Computed values

* AuSe2Y [P-42_1m]: r2SCAN calculated least direct gap 0.72 eV, calculated band gap with spin-orbit coupling 0.67 eV
* Ba2MgSn7 [P-4m2]: r2SCAN quadrupole coupling size (Mg) 0.439 MHz, highest NQR line (Mg) 0.132 MHz